First-principles data

Compound	System	Theory	Remark	A_iso(⁷⁵As) [MHz]	⁷⁵As anisotropic hyperfine constant b (A∥ = a + 2b) [MHz]
zinc-blende AsGa	gallium–arsenic divacancy (VGa–VAs), charge -1, spin 1/2, about Cs symmetry, nucleus: As with 4 Ga at 2.44 to 2.49 Å, 2.47 Å from the atom with the most spin, mean of 2 alike	r2SCAN on HSE06 geometries	this charge is never the stable one; the isotropic part lacks core polarization; in a test radical the isotropic part was over 25% off the all-electron value	46.2	13.2